Simulation summary

[r2SCAN meta-GGA] NbSi2N4 (R3m): formation energy from the elements = -1.1 eV per atom
[r2SCAN meta-GGA] Ag₃AsSe₃ (R3c): density = 6.29 g/cc, signed distance to the hull of all other phases (positive above) = 11 meV per atom, cohesive energy of the solid = 2.86 eV per atom
[r²SCANh] MgAl₂SnP₄ (I4̄): net spin moment = 0.0 μ_B/atom
[r²SCAN+rVV10] Th₆Pb₂C (I4/mmm): density = 12.05 g/cc, cohesive energy of the solid = 6.08 eV per atom, D(EF) = 1.092 per eV per atom
[a test of r²SCAN's magnetic order (no splitting calculated)] Sr₃NiRu₂O₉ (C2/c): HSE06 mean altermagnetic band splitting = 0.000 eV
[the RPA on formation and cohesion (on PBEsol's orbitals)] ZrAl2 (Fd-3m): RPA cohesive energy = 4.69 eV per atom
[r²SCANh] Mg3Sn2P4Te (P1): net spin moment = 0.0 μ_B/atom
[r2SCAN meta-GGA] NaCuS (Pnma): average volume per atom = 22 Å³ per atom